Formula	Symmetry	Case	Method	Remark	Result
CuZr4P	P4/mcc	cell and coordinates from the r²SCAN meta-GGA	r2SCAN + Boltzmann transport with a constant mean free path	this method missed its lab check; the bands' parts of the mean Hall coefficient nearly cancel, so unequal scattering could change even its sign	ordinary Hall coefficient R0 at 295 K in a weak field parallel to a (negative for electron-like carriers) 1.45 ×10⁻¹⁰ m³/C; low-field ordinary Hall coefficient RH at 295 K for B ∥ c 1.29 ×10⁻¹⁰ m³/C; orientationally averaged weak-field ordinary Hall coefficient at 295 K 1.40 ×10⁻¹⁰ m³/C
solid Ni(C12H28NP2Te)2 (C12H28NP2Te has SMILES CC(C)P(N=P([Te-])(C(C)C)C(C)C)C(C)C)	-	molecular crystal, space group P-1, 1 formula unit per primitive cell	r2SCAN-D4//rev-vdW-DF2	the same calculation in rev-vdW-DF2 missed its lab check on differences between like compounds	electronic sublimation energy (no vibrational corrections) 177.9 kJ mol⁻¹; heat of sublimation at 298 K 174.5 kJ mol⁻¹; static sublimation energy (D4 dispersion term only) 126.2 kJ mol⁻¹
elementary step CNH* + * → CN* + H* on Ir(111)	-	-	optB88-vdW//rev-vdW-DF2	the same calculation in rev-vdW-DF2 missed its lab check	activation energy from the adsorbed reactant 1.38 eV
2H-aluminum nitride	-	Ir-on-Al substitution (Ir_Al), charge +2, atom: N with 1 Ir at 1.93 Å and 3 Al at 1.95 Å, 1.9 Å from the defect	r2SCAN ΔSCF	such values missed their lab check	ΔEB(N 1s) relative to the perfect crystal 2.13 eV; initial-state contribution to the N 1s core-level shift relative to the perfect crystal 2.82 eV; ΔEB(N 1s) due to final-state effects (vs. the pristine host) -0.69 eV
amorphous HfO2 with a surface OH density of 6.7 nm⁻²	-	Cl atom (in Cl5Si2; bonded to Si; one of 5 alike) of reacted Si2Cl6 (split into Cl5Si2 (on O) and Cl (with no bond to the surface)), adsorption density 0.84 nm⁻²	r2SCAN ΔSCF on r2SCAN+rVV10 geometries	its lab check passed, but had no case like this; one small patch, and a learned potential made the glass; other products may be lower	Cl 2p3/2 core-level binding energy (CLBE, from the surface's pre-adsorption vacuum level, aligned to one measured peak) 204.75 eV
bare β-Mo2N(001)	-	surface Mo atom (bonded to 2 N; 0.4 Å below the surface's top heavy atom; one of 8 alike)	PBEsol ΔSCF on r2SCAN+rVV10 geometries	its lab check passed, but had no case like this	Mo 3d5/2 BE shift from the substrate signal -0.25 eV
oxygen interstitial (O_i) in amorphous In-Zn oxide with In:Zn = 1:3	-	site geometry at q = 0: peroxide, O(1)–Zn 1.95 Å, O(1)–In 2.21 Å, O(2)–Zn 1.95, 2.06 Å	HSE06 (relaxed in HSE06)	a learned potential made the glass; not checked against measurements, and a related check on crystals missed; one site in one model; includes a lasting rearrangement of the glass	charge-state transition level (0/1−) under the CBM -0.39 eV; charge-state transition level (1−/2−) under the CBM 1.06 eV; charge-state transition level (0/2−) referenced to the VBM 1.78 eV; acceptor ionization energy (0/1−) 2.51 eV; charge-state transition level (1−/2−) referenced to the VBM 1.06 eV
an O vacancy near the interface of monoclinic HfO2(001) on amorphous SiO2	-	0.6 Å into the amorphous SiO2 from interface 1, at a site bonded to 1 Hf + 1 Si	TASK	one site in one model; a metastable level in HSE06; the same calculation in HSE06 missed its lab check	(+2/+1) charge transition level above the VBM of monoclinic HfO2 4.56 eV; (+1/0) charge transition level above the VBM of monoclinic HfO2 2.92 eV
H on O's site in a stack of amorphous HfO2 between Ru(0001) electrodes	-	1.0 Å from the electrode's outer plane at interface 1, at a site bonded to 3 Hf + 1 Ru, 10.5×10¹³ per cm²	PBEsol	one site in one model; the defect moves or rebonds away from this site	number of electrons donated to the metal gate by the defect, Bader partitioning 0.62; charge state of the H atom by Bader charge partitioning -0.32 e
low-density a-InGaZnO4 (ρ = 5.53 g/cm³)	-	O atom (bonded to 1 Ga and 3 Zn; 2.66 Å from the defect) at interstitial H (charge -1; as H on metal; nearest metals Ga at 1.7 Å, Ga at 2.0 Å, Zn at 2.9 Å, Ga at 2.9 Å and Ga at 3.4 Å)	HSE06 on r2SCAN geometries	such values missed their lab check; a learned potential made the glass; usually not the lowest form at this charge; includes a lasting rearrangement of the glass	¹⁷O C_Q -1.71 MHz
Al7GaN8	Cm	Zr-on-Al substitution (Zr_Al), ordered alloy, Wyckoff position 4b, coordinated by 4 N at an average distance of 1.89 Å	HSE06	a lower state may be missing; a further charge may be stable; this method missed its lab check	highest stable charge q 1 e
the gas-phase dissociative ionization e⁻ + FeF2(CO) → FeF2 + CO⁺ + 2 e⁻	-	-	ωB97M-V//ωB97X-D3(BJ)	not checked against measurements	thermodynamic threshold energy at 0 K 14.63 eV